DFT results

Compound & Space group & Case & Method & Remark & Result \\
\hline
amorphous oxide of In and Ga in the atomic ratio 1:2 & - & Ga atom (bonded to 4 O; 2.61 Å from the defect) at interstitial H (charge -1; as a hydroxyl; nearest metals Ga at 2.4 Å, Ga at 2.6 Å, In at 2.7 Å, Ga at 2.9 Å and In at 2.9 Å) & r2SCAN meta-GGA & not checked against measurements; a learned potential made the glass; metals trap two of the electrons, and in HSE06 such forms are almost never as stable as charge +1; includes a lasting rearrangement of the glass; without the cell's charged background, about 0.2 eV higher per unit of positive charge; with the core hole its sign may differ & initial-state Ga 1s core-level binding energy shift relative to the Ga average in the defect-free film 0.12 eV; initial-state Ga 1s core-level binding energy shift relative to the same atom in the defect-free structure 0.06 eV \\
rhombohedral BaTiO3 & R3m & Mn on Ba's site, in the growth that favours it most, with chemical potentials relative to the elements of -1.58 eV for Mn and -4.31 eV for Ba & r2SCAN with HSE06 band edges & not converged with the cell's size; not checked against measurements & formation energy at the VBM for charge state +3 -2.32 eV \\
N1 V2 & P-31m, No. 162 & Mg incorporated on the vanadium sublattice (Mg_V) & optB86b-vdW on r2SCAN geometries & not checked against measurements & Mg impurity formation energy, referenced to bulk Mg and bulk V 1.65 eV \\
In-Ga-Zn oxide (amorphous, 1:2:1 metal atomic ratio) & - & O atom (bonded to 1 In, 1 Ga and 2 Zn; to 1 In, 1 Ga and 1 Zn without the defect; 3.97 Å from the defect) at interstitial H (charge +1; as a hydroxyl; nearest metals Ga at 2.5 Å, Ga at 2.5 Å, Zn at 2.9 Å, In at 3.0 Å and In at 4.0 Å) & r2SCAN meta-GGA & such values missed their lab check; a learned potential made the glass; includes a lasting rearrangement of the glass & ¹⁷O quadrupole coupling constant (C_Q) -2.64 MHz; EFG tensor asymmetry 0.72 \\
YAG (Y3Al5O12) & - & Pb incorporated on the Al sublattice (Pb_Al), 16a site, CN = 6 (O), d_avg = 1.92 Å & DD-RSH-CAM & this method missed its lab check & highest stable charge state 1 e; minimum stable charge state -1 e \\
H/Ru(0001) (1 ML, fcc hollow) & - & Hf atom (in a molecule with no bond to the surface; bonded to 3 N and 5 C) of intact adsorbed HfCp(NMe2)3, θ = 0.99 nm⁻² & r2SCAN ΔSCF on r2SCAN+rVV10 geometries & not checked against measurements; at best metastable, as a reacted form is lower; less sure for a transition metal in a compound & initial-state part of the Hf 4f7/2 shift (relative to Hf bonded to 3 N and 5 C in gaseous HfCp(NMe2)3, after adding the adsorbate-free surface's work function) 0.89 eV \\
OH-terminated α-quartz SiO2(0001) (9.7 geminal silanols/nm²) & - & etch step (*O)SiF3 + HF(g) + HF(g) → *OH + HF(g) + SiF4(g) (HF breaking the last Si-O back bond, with a second HF as the proton's relay; once the site has reacted with 1 HF), lateral cell area of 1.44 nm² & RPBE//r2SCAN+rVV10 & r2SCAN+rVV10 missed its lab check on barriers; a higher saddle may lie on the way; other bonds change too; the saddle covers only a later part of the step; the saddle covers only part of the step & barrier for the reverse step, starting from the adsorbed products 0.95 eV \\
4H-SiC & - & defect pair of S incorporated on the C sublattice and vanadium incorporated on the Si sublattice, 4H polytype, charge 0, spin 3/2, on the quasi-cubic site of C and the quasi-cubic site of Si, about Cs symmetry, nucleus: C with 3 Si at 1.81 to 1.83 Å and 1 V at 2.02 Å, 2.02 Å from the atom with the most spin & HSE06 hybrid DFT & - & A_iso(¹³C) -9.36 MHz; anisotropic ¹³C HFC A_aniso (A∥ = A_iso + 2A_aniso) -0.94 MHz; N↑ − N↓ in the atom's Voronoi cell 0.020 electrons; atomic s spin population ρs (PAW sphere) -0.005 electrons; site-projected net spin of p character (PAW sphere) -0.018 electrons \\
diamond cubic Si & Fd-3m & N on Si's site next to Se on Si's site, net spin 0 μB at charge +1 and 1 μB at charge 0 & r2SCAN meta-GGA & depends on the cell's size; such energies were too low in their lab check & E_opt (vertical), electron photoionization to the conduction band from charge 0 0.08 eV; Eem^vert (h⁺ capture, initial q = 0) 0.69 eV; vertical absorption energy for exciting a valence band electron to the defect at charge +1 0.73 eV \\
monoclinic ZrO2 & - & Au incorporated on the Zr sublattice (Au_Zr), charge -2, spin 1/2, about C1 symmetry, nucleus: Zr with 7 O at 2.07 to 2.30 Å, 3.05 Å from the atom with the most spin & PBEsol on HSE06 geometries & hardly checked against measurements for such a metal; the isotropic part lacks core polarization & ⁹¹Zr anisotropic hyperfine coupling constant b (A∥ = a + 2b) -0.26 MHz \\
Ca single atom + 2 V_S (adjacent, both top layer) in free-standing 1H-WS2 monolayer & - & - & HSE06+rVV10 on r2SCAN+rVV10 geometries & not checked against measurements & energy barrier for penetration through the sheet from above, measured from the landing site 7.21 eV; activation energy for passing through the sheet from below, starting from the landing site 7.49 eV \\
NH2 on Rh(111) + 2.5 Me-amd/nm² precoverage & - & 1.57 nm² cell, Me-amd: N,N'-dimethylacetamidinate & RPBE//rev-vdW-DF2 & the same calculation in rev-vdW-DF2 missed its lab check on clean surfaces & E_form using NH3 gas and H2 gas as references 0.32 eV \\
β-Ga2O3 & C2/m, No. 12 & Rh incorporated on the Ga sublattice (Rh_Ga), oct. Ga site, uncharged, defect conc. 1E20/cm³, direction-averaged & PBEsol (partly with r2SCAN force constants) + T-matrix and Boltzmann transport & the same calculation in r2SCAN missed its lab check & lattice contribution to thermal conductivity at 300 K including boundary scattering with Lb = 20 nm 5.61 W/m·K; lattice contribution to thermal conductivity at 300 K including boundary scattering with Lb = 100 nm 9.10 W/m·K; lattice contribution to thermal conductivity at 300 K including boundary scattering with Lb = 1000 nm 13.7 W/m·K \\
elementary step (CH3)2NNH2* → N(CH3)2* + NH2* on Mo(110) at an O precoverage of 10.7 nm⁻² & - & simulation cell of 1.12 nm² in the surface plane & optB88-vdW//rev-vdW-DF2 & the same calculation in rev-vdW-DF2 missed its lab check on clean surfaces' barriers; the layer rearranges into a higher form than its reference, and a lower one may exist; the layer has a lower arrangement that the search missed & transition-state energy relative to the adsorbed reactant 0.70 eV \\
amorphous In-Ga-Zn oxide (In:Ga:Zn = 2:1:2) & - & O atom (bonded to 3 In and 1 Zn; 1.68 Å from the defect) at interstitial H (charge -1; as a hydroxyl; nearest metals In at 2.6 Å, Zn at 2.6 Å, Zn at 2.6 Å, In at 2.7 Å and In at 2.8 Å) & r2SCAN meta-GGA & not checked against measurements; a learned potential made the glass; it may ionize in a larger cell; metals trap two of the electrons, and in HSE06 such forms are almost never as stable as charge +1; without the cell's charged background, about 0.2 eV higher per unit of positive charge; with the core hole its sign may differ & initial-state O 1s core-level binding energy shift relative to the O average in the defect-free film 0.06 eV; initial-state O 1s core-level binding energy shift relative to the same atom in the defect-free structure -0.03 eV \\
zircon-type HfSiO4 & - & B–Y complex (B_Si–Y_Hf), lowest-energy structure taken separately for each charge & r2SCAN meta-GGA & not checked against measurements & lowest eigenvalue of the elastic dipole tensor in charge state 0 (positive for lattice expansion) 4.7 eV; P2 (q = 0), elastic dipole tensor eigenvalue with P1 ≤ P2 ≤ P3 (positive for expansion) 8.2 eV; largest principal value of the elastic dipole tensor in charge state 0 (positive for lattice expansion) 11.6 eV \\
splitting of chemisorbed CH3CO into adsorbed CH3C and an oxygen adatom on Al-terminated NiAl(100) & - & - & r2SCAN+rVV10//rev-vdW-DF2 & the same calculation in rev-vdW-DF2 missed its lab check & transition-state energy relative to the adsorbed reactant 0.37 eV \\
HfO2/SiO2 gate stack on Si(001) & - & Si atom (bonded to 1 O at 1.65 Å and 3 Si at 2.33 to 2.37 Å; bonded to the added O; 1.9 Å into the Si from the Si/SiO2 interface at the channel's upper face) at interstitial O (charge 0; 0.8 Å into the Si from the Si/SiO2 interface at the channel's upper face) in a stack & HSE06 ΔSCF & atoms' shifts narrowly missed their lab check; one small model of the interface; the frozen core made Si's shifts 12% too large in test molecules & ΔBE(Si 2p) vs. the interior mean of defect-free Si 0.68 eV \\
CH3C(O)CHCCH2 adsorbed on Al/Cu-terminated η2-CuAl(001) (axes b < c < a) & - & - & rev-vdW-DF2 & this method missed its lab check on binding energies & harmonic Gibbs free energy of adsorption at 10 Pa and 200 °C -1.76 eV; harmonic Gibbs free energy of adsorption at 10 Pa and 300 °C -1.46 eV; harmonic Gibbs free energy of adsorption at 10 Pa and 400 °C -1.15 eV \\
(0001)-oriented α-Al2O3 with a hydroxylated surface (15.3 bridging OH sites/nm²) & - & band of the bend of OH bonded to two Al (the 3rd highest in wavenumber of 4 such; one mode per cell) at the reacting site after the step O-H* + MoF6 → O-MoF5* + HF, lateral cell size 1.4 nm² & r2SCAN+rVV10 & such values missed their lab check in r2SCAN+rVV10; the product may have lower forms & ν̃_harm 775 cm^-1 \\
InP (F-43m) with C on 1.56% of the In sites (3.1×10²⁰ cm⁻³) & - & periodic array of neutral dopants, at the undoped r2SCAN+rVV10 lattice, site symmetry 3m, no spin-orbit coupling & TASK on r2SCAN geometries & not checked against measurements; another form is close in energy, and other methods may prefer it & calculated centre of gravity of the majority-spin impurity band in the band gap above the top of the valence band 0.40 eV; calculated minimum energy E_min of the impurity-derived majority-spin gap states (vs. VBM) 0.34 eV; calculated highest energy of the dopant-induced gap band in the majority spin channel with respect to the VBM 0.42 eV; electron occupancy of the in-gap impurity band in the majority-spin channel 100 %; C character of the majority-spin in-gap impurity band 28 %; fraction of the majority-spin in-gap impurity band localized on the nearest neighbors of C 21 % \\
SiMe4 adsorbed on bare TiN(111), ending in Ti & - & coverage 1.08 per nm², reacted: split into SiC4H7 (on Ti) and 5 × H (on Ti), 5 C-H bonds opened & vdW-DF2 & the same calculation in r2SCAN+rVV10 missed its lab check; other products may be lower & reactive adsorption energy E_ads vs. gas-phase adsorbate (more negative = stronger binding) -7.22 eV \\
amorphous Ga-Zn oxide (Ga:Zn = 2:1) & - & O atom (bonded to 3 Ga at 1.85 to 2.08 Å), defect-free, quenched sample 3 & r2SCAN with semicore states & such values missed their lab check; a learned potential made the glass & ¹⁷O quadrupole coupling constant (C_Q) 5.65 MHz \\
reaction Cu(P(CH3)3)(Cp)* → Cu(Cp)* + P(CH3)3* on Al/Cu-terminated θ-CuAl2(101) & - & - & r2SCAN+rVV10//rev-vdW-DF2 & the same calculation in rev-vdW-DF2 missed its lab check & ETS relative to the gas-phase reactant -1.26 eV \\
5-atom Nb cluster on the Cu(100) surface & - & adsorption only, no surface reaction & RPBE & the same calculation in r2SCAN+rVV10 missed its lab check & energy of the heaped or upright form relative to the flat-lying form -0.14 eV \\
In vacancy decorated with 2 H atoms near the amorphous HfO2/amorphous In2O3 interface & - & 0.8 Å deep in a-In2O3, measured from interface 1 & HSE06 hybrid DFT & one site in one model; the glass itself may hold the carrier; includes a wider rearrangement of the stack; involves a charge at which the stack's own anions bond to each other; this method missed its lab check & +4/+3 trap level above the valence band edge of amorphous In2O3 0.96 eV; +3/+1 trap level above the valence band edge of amorphous In2O3 1.06 eV; +3/0 trap level above the valence band edge of amorphous In2O3 1.20 eV \\
clean monoclinic HfO2(-111) slab & - & C atom (in C9H17N2Zr; bonded to 3 H and N; 1.7 Å above the adsorbate-free surface's top heavy atom; one of 3 alike) of the adsorbed product of the step ZrCp(NMe2)3 → Zr(C5H5)(NMe2)2* + NMe2*, θ = 0.76 nm⁻² & r2SCAN on r2SCAN+rVV10 geometries & the product may have lower forms & C Bader charge (ground state) 0.26 e; Bader charge on C in the core-hole state, including the charge of the hole -0.82 e; gain in QTAIM electron population of the adsorbate due to the core hole (exaggerates the charge transfer) 0.18; difference between the highest and lowest initial-state C 1s shifts of like atoms 0.35 eV \\
gas-phase dissociative ionization e⁻ + CH2NMe2 → NMe2⁺ (rearranged) + CH2 + 2 e⁻ & - & parent molecule: dimethylaminomethyl radical & r2SCAN-D4//ωB97X-D3(BJ) & not checked against measurements & thermodynamic energy threshold E_thr at 0 K 9.81 eV \\
In-Ga-Zn oxide (amorphous, 2:1:3 metal atomic ratio) & - & Ga atom (bonded to 5 O; 2.60 Å from the defect) at interstitial H (charge +1; as a hydroxyl; nearest metals In at 2.5 Å, In at 2.6 Å, Ga at 2.6 Å, Zn at 2.7 Å and In at 2.7 Å) & HSE06 on r2SCAN geometries & such values missed their lab check; a learned potential made the glass & ⁷¹Ga quadrupolar coupling constant C_Q -16.7 MHz \\
initially clean Co(0001) after adsorption of 6.3 Cl atoms per nm² & - & lateral cell area of 0.63 nm² & r2SCAN+rVV10 & - & mean Bader charge (added Cl bonded to 3 Co, in an hcp hollow) -0.55 e; mean Cl-Co bond length (added Cl bonded to 3 Co, in an hcp hollow) 2.343 Å \\
(2×2) reconstruction of clean GaAs(111)A & - & reaction PH2C(CH3)3(g) → PHC(CH3)3* + H* (dissociative adsorption; PHC(CH3)3 goes to the Ga atom and H to the As atom) at two bonded surface atoms (bare Ga and bare As), 1.66 nm² slab cell & r2SCAN+rVV10 & not checked against measurements & E_ads of the unreacted molecule (negative = bound) -0.94 eV; energy of reaction, from isolated reactants to product -0.42 eV \\
wurtzite ZnO & - & Cu–Ga complex (Cu_Zn–Ga_Zn), lowest-energy structure taken separately for each charge & HSEsol & not checked against measurements & lowest principal value of the force dipole tensor at defect charge q = +1, Fermi level at the top of the valence band (positive when it dilates the crystal) -1.5 eV; intermediate principal value of the elastic dipole tensor (positive = expansive) for charge state +1, Fermi level at the VBM 1.1 eV; highest principal component of the elastic dipole tensor, P_max (charge state +1, Fermi level at the valence band maximum, positive for expansion of the host) 2.8 eV \\